Within r²SCAN+U, CaMn2PuO6 [Cm] is found to have a mean Bader basin volume (Ca) of 11.5 Å³, a mean Bader basin volume (Mn) of 7.1 Å³, a mean Bader basin volume (Pu) of 16.5 Å³ and a mean Bader basin volume (O) of 11.7 Å³. Within r²SCAN+rVV10, In(IO3)2(OH)·H2O [P-1] is found to have a mean Bader basin volume (In) of 11.5 Å³, a mean Bader basin volume (H) of 1.9 Å³, a mean Bader basin volume (I) of 16.3 Å³ and a mean Bader basin volume (O) of 15.6 Å³. Within DFT-r2SCAN, Y2ScIn2 [Immm] is found to have a mean Bader basin volume (Y) of 19.9 Å³, a mean Bader basin volume (Sc) of 17.8 Å³ and a mean Bader basin volume (In) of 40.5 Å³. BiGa3 [P6_3/mmc] was studied in DFT-r2SCAN, where its mean Bader basin volume (Ga) equals 20.0 Å³ and its mean Bader basin volume (Bi) equals 31.3 Å³. AsLa5Ni2 [I4/mcm] was studied in DFT-r2SCAN, where its mean Bader basin volume (La) equals 26.0 Å³, its mean Bader basin volume (Ni) equals 24.3 Å³ and its mean Bader basin volume (As) equals 33.5 Å³. CsCuO8S2 [P-1] was studied in DFT-r2SCAN, where its mean Bader basin volume (Cs) equals 36.4 Å³, its mean Bader basin volume (Cu) equals 9.7 Å³, its mean Bader basin volume (S) equals 3.7 Å³ and its mean Bader basin volume (O) equals 15.8 Å³. Within DFT-r2SCAN, B2BiCaGaO7 [Cmm2] is found to have a mean Bader basin volume (Ca) of 11.6 Å³, a mean Bader basin volume (Bi) of 16.9 Å³, a mean Bader basin volume (Ga) of 8.2 Å³, a mean Bader basin volume (B) of 1.2 Å³ and a mean Bader basin volume (O) of 13.2 Å³. KCoMnCl5 [C2/c] was studied in r²SCAN+U+rVV10, where its mean Bader basin volume (K) equals 21.2 Å³, its mean Bader basin volume (Co) equals 13.0 Å³, its mean Bader basin volume (Mn) equals 11.5 Å³ and its mean Bader basin volume (Cl) equals 31.6 Å³. Ge4P3 [R-3m] was studied in r²SCAN+rVV10, where its mean Bader basin volume (Ge) equals 16.5 Å³ and its mean Bader basin volume (P) equals 19.9 Å³. Within r²SCAN+rVV10, C12H7Br2N [P2_1] is found to have a mean Bader basin volume (C) of 10.2 Å³, a mean Bader basin volume (H) of 6.0 Å³, a mean Bader basin volume (N) of 14.0 Å³ and a mean Bader basin volume (Br) of 35.3 Å³. As2Ba5OS [Cmc2_1] was studied in r²SCAN+rVV10, where its mean Bader basin volume (Ba) equals 29.2 Å³, its mean Bader basin volume (As) equals 46.1 Å³, its mean Bader basin volume (O) equals 19.1 Å³ and its mean Bader basin volume (S) equals 34.7 Å³. Within DFT-r2SCAN, Cu3RuSc4 [P4/mmm] is found to have a mean Bader basin volume (Sc) of 11.2 Å³, a mean Bader basin volume (Ru) of 24.0 Å³ and a mean Bader basin volume (Cu) of 21.9 Å³. ordered Sr0.3Ca0.7 [C2/m] was studied in DFT-r2SCAN, where its mean Bader basin volume (Sr) equals 33.4 Å³ and its mean Bader basin volume (Ca) equals 52.8 Å³. Ag6AuZn [Amm2] was studied in DFT-r2SCAN, where its mean Bader basin volume (Ag) equals 16.9 Å³, its mean Bader basin volume (Au) equals 20.1 Å³ and its mean Bader basin volume (Zn) equals 13.7 Å³. Zr3IrPt2Al3 [P-62m] was studied in DFT-r2SCAN, where its mean Bader basin volume (Zr) equals 13.9 Å³, its mean Bader basin volume (Ir) equals 34.3 Å³, its mean Bader basin volume (Pt) equals 30.2 Å³ and its mean Bader basin volume (Al) equals 7.4 Å³. Within DFT-r2SCAN, K3Cu3P2 [R-3m] is found to have a mean Bader basin volume (K) of 21.3 Å³, a mean Bader basin volume (Cu) of 19.2 Å³ and a mean Bader basin volume (P) of 31.8 Å³.